DFT results

HSE06 run on elemental silicon, complex formed by substitutional Al and substitutional Au (Al_{Si}–Au_{Si}), charge -1, spin 1/2, about Cs symmetry, nucleus: Si with 4 Si at 2.36 Å, 3.82 Å from the atom with the most spin, mean of 2 alike (remark: the isotropic part lacks core polarization) finished: principal ²⁹Si hyperfine value (smallest in size) = -18.7 MHz, principal ²⁹Si hyperfine value (middle in size) = -19.3 MHz, principal ²⁹Si hyperfine value (largest in size) = -31.5 MHz